Calculated properties

With rVV10, we obtain for a nanosheet of ordered GeS0.5Se0.5 (Pmc2_1) (4 layers thick) (remark: doubtful) an electron effective mass m* of 0.37 m_e.
Calculations on the neutral v_Rh defect in RhAl3 intermetallic (Pm-3m) (32-site supercell) with DFT (PBEsol) yield a density of states within about 0.4 eV of the Fermi energy of 0.332 states/eV per atom.
Calculations on the Zr_W defect (site 2 of 3) in ordered W0.75Mo0.25B2 (P3m1) (8.33% Zr doping) with DFT (PBEsol) yield a lattice parameter a of 3.007 angstrom, a c lattice constant of 14.01 angstrom, a doped-site bond distance d_avg, averaged over the 10 nearest neighbours of 2.386 angstrom and an atomic volume change ΔΩ/Ω_0 of 0.965 %.
With DFT (PBEsol), we obtain for a sheet of PdTa2S2Se4 (Cm) (1 layer) a density of states within about 0.2 eV of the Fermi energy of 0.145 states/eV per atom.
Calculations on the neutral v_Si defect in β-N4Si3 (supercell size: 42 atoms, chemical potential limit: Si-rich) with optB88-vdW (remark: doubtful: it includes the strain energy of another functional's geometry) yield a defect formation enthalpy ΔH_f of 11.2 eV.
With DFT (PBEsol), we obtain for ZrSc3B2C4 (Amm2) a density of states within about 0.4 eV of the Fermi energy of 0.300 states/eV per atom and a ΔH_mix relative to Sc2BC2 (I4/mmm) and Zr2BC2 (I4/mmm) of -13.98 meV atom⁻¹.
In experiments on ZrI4 (phase not stated), the formation enthalpy is -481.6 kJ/mol (298 K). Calculations on ZrI4 (P2/c) with PW91 (remark: doubtful: it includes the strain energy of another functional's geometry) yield a formation enthalpy of -1.1 eV per atom.
With DFT (PBEsol), we obtain for the neutral v_Al defect (site 4 of 4) in indium gallium aluminum nitride (InGaAl4N6) (Cm) (36-site supercell) an average outward breathing displacement of the defect's nearest neighbours of 0.207 angstrom and a displacement d_max of the most displaced host atom of 0.288 angstrom.